DFT results

[ωB97M-V/SMD//B3LYP-D4] aqueous cleavage of the Si-O bond of Si(OH)F2-OH by OH⁻, 3 further explicit waters, etchant at 1 mol/L, associative path (remark: this method missed its lab check; the change with temperature is unreliable): Gibbs energy barrier at 80 °C (largest rise from the reactants or any minimum reached first) = 74.6 kJ/mol, log10 of the Eyring rate per bond in s⁻¹ (80 °C, 1 mol/L of etchant) = 1.8
[PBE0-D3(BJ)//ωB97X-D3(BJ)] gas-phase DI channel e⁻ + C2F3Cl → 2e⁻ + CF2CCl⁺ + F, parent molecule: chlorotrifluoroethylene (remark: a ground state's spin is unsure): thermochemical threshold energy at 0 K = 14.41 eV
[HSE06 (partly with r²SCAN force constants) + T-matrix and Boltzmann transport] aluminum nitride AlN, P substituting for Al (P_Al), charge -2, P relaxed off the site, no free-carrier scattering, 1e20 defects/cm³ (remark: the same calculation in r2SCAN missed its lab check on dopants that give free carriers; the defect's scattering is probably a little low): mean phonon-defect scattering rate from the force-constant change alone (2 THz) = 6.8 ns⁻¹, mean phonon-defect scattering rate from the force-constant change alone (3 THz) = 200 ns⁻¹, mean phonon-defect scattering rate from the force-constant change alone (4 THz) = 100 ns⁻¹, mean phonon-defect scattering rate from the force-constant change alone (6 THz) = 160 ns⁻¹, mean phonon-defect scattering rate from the force-constant change alone (8 THz) = 190 ns⁻¹, mean phonon-defect scattering rate from the force-constant change alone (12 THz) = 170 ns⁻¹
[ωB97M-V//r²SCAN+rVV10] amorphous Si3N4, surface groups: 4.3 NH2/nm² + 4.3 NH/nm², tetrakis(dimethylamido)hafnium adsorbed on a full inhibitor layer of butyltrihydroxysilane (bound by Si(nBu)(OH)3 + NH2* → SiC4H11O3* + NH3; 3.4 per nm²), less one molecule per cell,, 1.16 nm² cell (remark: not checked against measurements; one patch of a glass that a learned potential made; the reference layer relaxed to a lower form; the slab has a lower form): molecular adsorption energy (negative if bound) = -1.36 eV
[HISS] F on O's site in amorphous In-Ga-Zn oxide (In:Ga:Zn = 2:1:1), at an O site originally bonded to Zn at 1.99 Å, Zn at 2.02 Å, In at 2.15 Å, In at 2.17 Å (remark: a learned potential made the glass; not checked against measurements; one site in one model): reaction energy of filling the O vacancy (negative if favourable) (from ½F2, charge 0 when empty and +1 when filled, Fermi level at the conduction band minimum) = -4.75 eV, reaction energy of filling the O vacancy (negative if favourable) (from ½F2, charge +2 when empty and +1 when filled, Fermi level at the conduction band minimum) = -6.06 eV
[LAK ΔSCF on r²SCAN geometries] amorphous In-Ga-Zn-O (In:Ga:Zn = 2:1:2), O atom (neighbours Ga at 1.93 Å (which has 4 O), Zn at 1.98 Å (4 O), Zn at 1.99 Å (5 O), In at 2.17 Å (6 O); 2.52 Å from the defect) at an O vacancy (charge 0; the missing O was bonded to 1 In, 1 Ga and 2 Zn; nearest metals Zn at 1.5 Å, Ga at 1.7 Å, In at 1.9 Å, Zn at 2.6 Å and Zn at 3.6 Å) (remark: not checked against measurements; a learned potential made the glass): core-level O 1s binding-energy shift (relative to its element's mean in the defect-free film) = 0.13 eV
[RPBE//rev-vdW-DF2] CHC(C)O on Rh(211) (remark: the same calculation in rev-vdW-DF2 missed its lab check): formation energy (against CH4(g), H2O(g) and H2(g)) = 4.61 eV
[r²SCAN + harmonic transition-state theory] oxygen vacancy near the a-HfO2/a-In2O3 interface, 0.6 Å into the amorphous In2O3 from interface 1, total charge +2, reaction: H in the O vacancy + H on a nearby anion → the vacancy + H2 (remark: one path at one site in one model; the reactants have a lower arrangement; only H's modes are counted; no tunnelling; not checked against measurements): kinetic isotope effect on the forward rate, hydrogen over deuterium (at 125 °C) = 2.7, kinetic isotope effect on the forward rate, hydrogen over deuterium (at 400 °C) = 2.0
[RPBE-D3//r²SCAN+rVV10] CO2 adsorbed on dried amorphous SiO2, with strained, exposed Si and 1.4 free OH per nm², coverage 0.69 per nm², intact (remark: the same calculation in r2SCAN+rVV10 missed its lab check; one small patch, and a learned potential made the glass; the surface is metastable, as it has a lower form; at best metastable, as a reacted form is lower in r2SCAN+rVV10): adsorption energy (negative if bound) = -0.27 eV
[DFT-r2SCAN] amorphous In-Ga-Zn-O (In:Ga:Zn = 4:1:1), O atom (bonded to 3 In at 2.02 to 2.23 Å), defect-free, quenched sample 1 (remark: such values missed their lab check; a learned potential made the glass): quadrupole coupling C_Q of ¹⁷O = 5.60 MHz, field-gradient asymmetry η = 0.32
[transition-state theory on r²SCAN+rVV10] bare W(110), tetrakis(dimethylamido)molybdenum adsorbed on a full inhibitor layer of butanethiol (bound by BuSH → C4H9* + S* + ½ H2; 2.7 per nm²), 1.48 nm² cell, gas at 10 Pa (remark: not checked against measurements; with estimated vibrations): log10 of the equilibrium fractional coverage by the intact molecule, ignoring reactions (250 °C) = -6.2
[CCSD(T)//PBE0-D3(BJ)] gas-phase reaction Al(OtBu)3 + H2S → Al(OtBu)2(SH) + tBuOH (remark: not checked against measurements; the saddle lies below the separated products; the reactants first form a complex; the barrier from the reactants' complex may be much higher): activation enthalpy at 298 K (one step, from separated reactants) = -21.0 kJ/mol
[r²SCAN+rVV10] pseudomorphic Rh on monolayer h-BN, 1 monolayer: work function = 5.72 eV, shortest distance from the first layer to substrate N = 3.44 Å, Bader charge per atom of the first layer = 0.00 e, magnitude of the top layer's Hirshfeld spin moment per atom = 1.18 μB, top layer's d-band centre relative to the Fermi level = -1.99 eV
[r²SCAN-D4//ωB97X-D3(BJ)] the gas-phase dissociative ionization e⁻ + AlCl(NiPr2) → Al(NiPr2)⁺ + Cl + 2 e⁻ (remark: not checked against measurements): thermochemical threshold energy at 0 K = 10.75 eV
[HISS] host In-O bond close to the interface of an amorphous Al2O3 film on amorphous InGaZnO4, 3.3 Å into the amorphous InGaZnO4 from interface 2, total charge 0, reaction: In-O + H2O → In-OH + H-O (remark: one path at one site in one model; may include a change elsewhere in the stack; not checked against measurements): forward barrier = 0.50 eV
[r²SCAN+rVV10//rev-vdW-DF2] O adatom on Ru(0001) already carrying 5.9 CO species/nm², 1.02 nm² cell (remark: the same calculation in rev-vdW-DF2 missed its lab check on clean surfaces): formation energy (against H2O(g) and H2(g)) = -0.54 eV, change in adsorption energy from the clean surface (positive if weaker) = 0.18 eV
[DFT-PBEsol] Co-Al compound CoAl in Pm-3m, free-standing (110) nanofilm (thickness 0.8 nm), 4 atomic layers, with 8.9 N atoms/nm² adsorbed in an ordered layer on the top face (remark: the adsorbed layer is unstable against desorbing as molecules): height of N above the film's highest atom = 0.87 Å, shortest distance from adsorbed N to Co = 1.79 Å, shortest distance from adsorbed N to Al = 1.89 Å
[ωB97M-V//ωB97X-D3(BJ)] gas-phase dissociation As(iPr)Cl2 → AsCl2 + iPr (remark: not checked against measurements): bond dissociation energy at 0 K = 2.50 eV
[PBEsol on rescaled r²SCAN geometries (VASP)] indium phosphide InP in F-43m, scandium replacing indium at the intrinsic stacking fault on the (111) plane, charge 0, relative to its site in the bulk (remark: not checked against measurements): site energy (0.4 Å from the fault's middle towards the cation face, in hexagonal stacking) = -0.059 eV, site energy (3.0 Å from the fault's middle towards the anion face, in hexagonal stacking) = -0.043 eV
[HSE06 (relaxed in HSE06)] N_O in amorphous Ga-Zn oxide (Ga:Zn = 1:5), at an O site originally bonded to Zn at 1.82 Å, Zn at 2.05 Å, Zn at 2.12 Å, Zn at 2.18 Å (remark: a learned potential made the glass; not checked against measurements, and a related check on crystals missed; one site in one model): effective correlation energy U = 0.57 eV
[DFT-r2SCAN] amorphous In-Ga-Zn oxide (In:Ga:Zn = 2:1:3), O atom (bonded to 3 Zn; 3.31 Å from the defect) at an O vacancy holding one H (charge -1; as H on metal; the missing O was bonded to 1 In, 2 Ga and 1 Zn; nearest metals Ga at 1.3 Å, In at 1.7 Å, Zn at 2.7 Å, Ga at 3.1 Å and Zn at 3.3 Å) (remark: such values missed their lab check; a learned potential made the glass; metals trap two of the electrons, and in HSE06 such forms are almost never as stable as charge +1; the sign means little, as η is near 1): quadrupole coupling C_Q of ¹⁷O = 2.21 MHz, field-gradient asymmetry η = 0.97
[DFT-r2SCAN] interstitial H in amorphous In-Ga-Zn-O with an In:Ga:Zn atomic ratio of 5:1:6, mean over samples (remark: a learned potential made the glass; not checked against measurements; the RPA puts such levels lower in energy): transition level below conduction band (+1/-1, between each charge's most stable site, counting only the hydride at -1) = -1.12 eV
[DD-r²SCAN] magnesium oxide MgO, Cu substituting for Mg (Cu_Mg), in its lowest form at each charge (remark: not checked against measurements): relaxation volume (charge 0) = 0.4 Å³
[LAK on r²SCAN geometries] low-density a-InGaZnO4 (ρ = 4.75 g/cm³), Ga atom (bonded to 4 O at 1.83 to 1.90 Å), defect-free, quenched sample 4 (remark: such values missed their lab check; a learned potential made the glass): quadrupole coupling C_Q of ⁷¹Ga = 19.2 MHz